Simulation summary

formula; symmetry; system; functional; remark; result
reaction Ni(tmeda)* → Ni* + tmeda* on Al-terminated Ni2Al3(10-11); -; tmeda: tetramethylethylenediamine; rev-vdW-DF2; "this method missed its lab check; the surface itself rearranges"; forward barrier E_a,fwd, referenced to the adsorbed reactant 1.31 eV
GaP (F-43m) at 6.25% Be occupancy of the Ga site (1.5×10²¹ Be atoms per cm³); -; neutral dopants arranged periodically, fixed undoped r2SCAN cell, without spin-orbit interaction; HSE06 on r²SCAN geometries; not checked against measurements; "distance of the Fermi level below the top of the valence band when as many holes are added to the undoped host's rigid bands 0.341 eV; N(E_F) of the undoped host with rigid bands at the same hole concentration 7.1e+21 per eV per cm³"
SiH3Cl adsorbed on Si-terminated tetragonal WSi2(112) precovered with 4.0 N(CH3)2 per nm²; -; 1.24 nm² surface supercell; optB88-vdW//rev-vdW-DF2; the same calculation in rev-vdW-DF2 missed its lab check on clean surfaces; "adsorption energy (negative values indicate binding) -0.42 eV; weakening of adsorption relative to the clean surface (positive if weaker) -0.02 eV"
chlorinated rutile TiO2(110), with 2.6 terminal Cl and 2.6 bridging Cl per nm²; -; etch step *TiCl2 + *O + HF(g) + HF(g) → *TiCl2-F + *O-H + HF(g), where F is shared with Ti (HF splitting its H-F bond over TiCl2 and O, with a second HF as the proton's relay), at a site where one Ti atom starts bonded to O at 1.83, O at 1.84, O at 1.96, O at 2.01, Cl at 2.47, Cl at 2.50 Å, 1.15 nm² cell; r²SCAN+rVV10; "not checked against measurements; a barrierless path may exist; a higher saddle may lie on the way; includes the strain of a crowded layer; other bonds change too; sensitive to the slab's thickness; the barrier may be largely the molecule's release from another site; the product isn't quite the equation's; the saddle covers only a later part of the step; the saddle covers only part of the step"; reverse activation energy from the adsorbed products 1.45 eV
bare Cu(111) surface; -; Ge atom (bonded to 4 O, and to Cu of the surface) of intact adsorbed Ge(OMe)4, adsorbed at an areal density of 1.14/nm²; RPBE ΔSCF on r²SCAN+rVV10 geometries; "not checked against measurements; a 3p hole stands in for the 3d one; at best metastable, as a reacted form is lower"; core-level Ge 3d5/2 binding-energy shift (relative to Ge bonded to 4 O in gaseous Ge(OMe)4, after adding the adsorbate-free surface's work function) -2.87 eV
CH3 on Mo(110) with 2.9 preadsorbed (CH3)3CN per nm²; -; 1.75 nm² surface supercell; r²SCAN+rVV10//rev-vdW-DF2; the same calculation in rev-vdW-DF2 missed its lab check on clean surfaces; adsorption energy (negative values indicate binding) -2.48 eV
2H-WSe2; P6_3/mmc; V(Se) defect, total magnetic moment 0 μB for q = 0 and 1 μB for q = -1; hybrid DFT (HSE06); such values missed their lab check; "emission FWHM at 0 K for electron capture in charge state 0 0.10 eV; full width at half maximum of the emission band at 0 K for hole capture at charge -1 0.09 eV"
amorphous InGaZnO4 (cooled at 3 K/ps); -; "O atom (bonded to 1 In, 1 Ga and 2 Zn; 2.74 Å from the defect) at an O vacancy with one H 4.4 Å away (charge +1; as H on metal; the missing O was bonded to 2 Ga and 1 Zn; the metals nearest to the vacant site are Ga at 1.8 Å, Ga at 2.0 Å, Zn at 2.7 Å, Zn at 2.9 Å and Zn at 3.2 Å)"; DFT (r2SCAN); "such values missed their lab check; a learned potential made the glass; the sign means little, as η is near 1"; "¹⁷O quadrupole coupling constant (C_Q) 2.53 MHz; η (EFG) 0.94"